Simulation summary

| Crystal | Case | Functional | Remark | Stable charge across the gap of 4H-SiC [e] |
|---|---|---|---|---|
| a C dangling bond (backed by three C, a C on a Si site of the top layer) with added H near the interface of SiO2 on the polar faces of 4H-SiC (model 4) | 1.1 Å into the 4H-SiC from interface 1, the Si face, (0001), of 4H-SiC against SiO2 | HSE06 | one site in one model; shallow levels aren't counted; a lower structure may be missing | 0.00 |
| Si dangling bond with three C neighbors and an added H atom near the 4H-SiC(0001)/Al₂O₃ interface | 0.9 Å into the 4H-SiC from interface 1, the Si face, (0001), of 4H-SiC against Al2O3 | HISS | one site in one model; shallow levels aren't counted; a lower structure may be missing | 0.00 |